monoclinic TiTaTe4 in C2/m
functional: r2SCAN+rVV10
formation energy per atom: -0.61 eV per atom

monoclinic Ba2HgB2S6 in C2/m
functional: HSE
calculated band-gap energy: 1.18 eV

cubic HfNbMo4 in F-43m
functional: r²SCAN
plasma frequency: 4.68 eV
Fermi velocity vF (rms): 5.17 ×10⁵ m/s
bulk resistivity × electron mean free path: 12.3 ×10⁻¹⁶ Ω m²

Rh5B4 in P63/mmc
functional: r²SCAN
Rh 4d partial density of states at the Fermi level per eV per Rh atom: 0.69
B 2p partial density of states at the Fermi level per eV per B atom: 0.070